DFT results

PBEsol on HSE06 geometries predicts that interstitial hydrogen next to a tin monovacancy in cassiterite (SnO2) (charge -2, spin 1/2, about C1 symmetry, nucleus: Sn with 6 O at 1.94 to 2.13 Å, 2.1 Å from the atom with the most spin) (remark: the isotropic part lacks core polarization) has an isotropic ¹¹⁹Sn hyperfine coupling constant A_iso of 206 MHz and an axial component b of the tin-119 hyperfine tensor (A∥ = A_iso + 2b) of 4.66 MHz.